Calculated properties

When an O atom (bonded to 3 Ga; 2.33 Å from the defect) at interstitial H (charge +1; as a hydroxyl; nearest metals Ga at 2.4 Å, Ga at 2.5 Å, Ga at 2.5 Å, Ga at 2.6 Å and Zn at 2.8 Å) in low-density amorphous InGaZnO4 (5.24 g/cm³) is calculated with r2SCAN (remark: not checked against measurements; a learned potential made the glass; without the cell's charged background, about 0.2 eV higher per unit of positive charge; with the core hole its sign may differ), the initial-state O 1s core-level binding energy shift relative to the O average in the defect-free film is 0.67 eV and the initial-state ΔBE(O 1s) vs. the same atom without the defect is 0.19 eV.